First-principles data

formula; space group; system; theory; remark; result
Lu2TeSeH2; P-6m2; superlattice with 1/1 periodicity; LDA; -; "hole effective mass mh* harmonically averaged over directions 0.139 m₀; Voigt–Reuss–Hill shear modulus 75.49 GPa; E_Hill 178.9 GPa; C11 186.4 GPa; C12 48.32 GPa; C13 47.02 GPa"
In2Al3P5; I-4m2; -; LDA; -; hole effective mass mh* harmonically averaged over directions 0.269 m₀
Y2VAsO8; I-4m2; -; r2SCAN; doubtful; hole effective mass mh* harmonically averaged over directions 3.854 m₀
Be3HgS2Se2; Fmm2; -; optPBE-vdW; -; "hole effective mass mh* harmonically averaged over directions 0.334 m₀; Voigt–Reuss–Hill shear modulus 38.54 GPa; E_Hill 97.91 GPa; Γ-point frequency of the computational cell's topmost phonon branch 532.2 cm^-1; alloy formation enthalpy from the P-4m2 parent compounds Be2SSe and Hg2SSe 65.19 meV per atom; νH 0.270"
Sr2CaO2ClBr; I4mm; -; HSE06; doubtful; hole effective mass mh* harmonically averaged over directions 0.985 m₀
CsKMg2Sb2; P4mm; -; PBEsol; -; "hole effective mass mh* harmonically averaged over directions 0.470 m₀; Voigt–Reuss–Hill shear modulus 11.99 GPa; E_Hill 29.85 GPa; C11 50.50 GPa; C12 6.95 GPa"
Ba4PI2Br3; Cm; -; r2SCAN; doubtful; hole effective mass mh* harmonically averaged over directions 3.257 m₀
In2CrN3; C2/m; -; PBEsol; doubtful: the gap is so narrow that the bands may be inverted; hole effective mass mh* harmonically averaged over directions 0.863 m₀
Cu3VS2Te2; Cmm2; -; LDA; -; hole effective mass mh* harmonically averaged over directions 0.449 m₀
ZnAlPS; R3m; -; r2SCAN; -; hole effective mass mh* harmonically averaged over directions 0.389 m₀
Al4Se3S3; P1; -; PBEsol; -; "hole effective mass mh* harmonically averaged over directions 1.078 m₀; Voigt–Reuss–Hill shear modulus 20.93 GPa; E_Hill 51.38 GPa; Γ-point frequency of the computational cell's topmost phonon branch 436.2 cm^-1; alloy formation enthalpy from the Cc parent compounds Al2Se3 and Al2S3 4.796 meV per atom; νH 0.228"
CaMg3Ta2N6; P1; -; optB86b-vdW; doubtful; hole effective mass mh* harmonically averaged over directions 2.220 m₀